## NdBrF2 in P2_1/m
r²SCAN+rVV10 results
formation energy: -3.73 eV/atom

## Tc5Si3 (211) in I4/mcm
r2SCAN results
surface energy per unit area: 2.32 J/m2

## CaPtAl (201) in Pnma
r2SCAN results
WF: 3.35 eV

## Cu2CdSiSe3S in Cm
r²SCAN+rVV10 results
ρ: 5.25 g/cm3
decomposition energy ΔEd (compound minus competing phases): 8 meV per atom
cohesive energy Ec: 3.69 eV/atom

## TiVC2 in R-3m
r2SCAN results
relative spread of the superconducting gap over the Fermi surface (r2SCAN, with any SOC correction): 63 %
London penetration depth λL in the clean limit: 51 nm
ξ_clean (r²SCAN, incl. spin-orbit coupling correction, if any): 85 nm
λ⟨ω²⟩ (r2SCAN, with any SOC correction): 1271 meV²
logarithmic moment ω_log of the Eliashberg spectral function at the r2SCAN level, after any spin-orbit correction: 36.7 meV

## L12 Fe3Ge, double counting: fixed, bands: r2scan, kelvin: 600, wavelength: 5000
r²SCAN+DMFT at 600 K with a fixed double counting, paramagnetic, from the conductivity under 0.5 eV results
DMFT plasma frequency from the optical conductivity below 0.5 eV: 4.31 eV

## ZrTiO4 in P2_12_12
r2SCAN results
ρ: 4.95 g/cm3
decomposition energy ΔEd (compound minus competing phases): 56 meV per atom
cohesive energy Ec: 7.10 eV/atom
measured: ZrTiO4 (orthorhombic, Pbcn): density = 5.15 g/cm³ (theoretical density from unit cell)

## wurtzite CdSe
strained cells' stresses (r²SCAN+rVV10) results
longitudinal modulus CL as entered in AMSET: 73 GPa

## ZnInON in Pca21
r2SCAN results
ρ: 6.38 g/cm3
decomposition energy ΔEd (compound minus competing phases): 33 meV per atom
cohesive energy Ec: 3.71 eV/atom

## YCrO4 in I4_1/amd
r2SCAN results
formation energy: -2.83 eV/atom

## Sc2Si in Cmcm
r2SCAN results
ρ: 3.18 g/cm3
decomposition energy ΔEd (compound minus competing phases): 96 meV per atom
cohesive energy Ec: 4.86 eV/atom
DOS at the Fermi level: 0.36 per eV per atom

## Sc3As2S in Immm
r2SCAN results
formation energy: -1.80 eV/atom